First-principles data

formula & space group & system & theory & relative coherence contribution to the lattice thermal conductivity at 300 K (BTE, machine-learned potential) [%] & fraction of the scattering of heat-carrying phonons arising from four-phonon (4ph) processes at 300 K in a Boltzmann transport calculation with a machine learning interatomic potential (MLIP) [%] & phonon mean free path at 50% cumulative lattice thermal conductivity at 300 K (BTE, machine-learning potential) [nm] \\
\hline
Y$_{2}$ZnON$_{2}$ & No. 166 & temperature: 300 & Boltzmann equation in PET-MAD, on a structure that the potential relaxed and DFT didn't & 3 & 7 & 13.7 \\
2H-LiTaS$_{2}$ & No. 194 & temperature: 300 & Boltzmann equation in PET-MAD, on a structure that the potential relaxed and DFT didn't & 3 & 16 & 19.0 \\
NbS2I2 & C2/m & temperature: 300 & Boltzmann equation in PET-MAD, on a structure that the potential relaxed and DFT didn't & 3 & 8 & 35.3 \\
lanthanum yttrium sulfide & No. 62 & temperature: 300 & Boltzmann equation in PET-MAD, on a structure that the potential relaxed and DFT didn't & 9 & 4 & 22.3 \\